B11 TiAu (P4/nmm) / PBEsol / energy of formation -0.5 eV per atom
Dy2 N3 Zr2 (C2/m) / r2SCAN (remark: 4f moments left out) / net moment 0.0 μB per atom